formula  symmetry  system  theory  remark  result
rhombohedral La₃NZn(112̄0)  R3̄c  film 14.1 angstroms in thickness  HSE06  doubtful: it includes the strain energy of another functional's geometry  surface energy per unit area 1.0 J/m²
triclinic NaO₅PTe  P1̄  point defect F_O (site 5 of 5), sublattice concentration 1/20  r²SCAN  -  total spin magnetic moment of the cell 1 μ_B; highest spin magnetic moment among all atomic sites 0.179 μ_B